Calculated properties

With DFT-r2SCAN, we obtain for an O atom (bonded to 3 In; 3.81 Å from the defect) at an O vacancy holding one H (charge +1; as H on metal; the missing O was bonded to 1 In, 1 Ga and 1 Zn; nearest metals Zn at 1.9 Å, In at 2.2 Å, Zn at 2.7 Å, Ga at 2.9 Å and In at 3.2 Å) in amorphous InGaZnO4 with a low mass density of 5.24 g cm⁻³ (remark: not checked against measurements; a learned potential made the glass; without the cell's charged background, about 0.2 eV higher per unit of positive charge; with the core hole its sign may differ) an initial-state O 1s core-level binding energy shift relative to the O average in the defect-free film of -0.69 eV and a change in the atom's initial-state O 1s binding energy on introducing the defect of 0.05 eV.